DFT results

With DFT (r2SCAN), we obtain for NiPt5Fe2 (I4/mmm) a theoretical density of 16.77 g/cc, a mean nearest-neighbour distance of 2.706 angstrom, a lattice parameter a of 5.480 angstrom, a unit-cell edge length c of 7.555 angstrom, an average bond length from Ni to its 12 closest atoms of 2.717 angstrom and an average bond length from Pt to its 12 closest atoms of 2.717 angstrom.
Calculations on Cd4Cu4As3P (I4mm) with DFT-PBEsol yield a theoretical density of 7.774 g/cc, a mean nearest-neighbour distance of 2.529 angstrom, a lattice parameter a of 5.803 angstrom, a unit-cell edge length c of 12.17 angstrom and an average of the 9 shortest interatomic distances from the Cd site of 2.865 angstrom.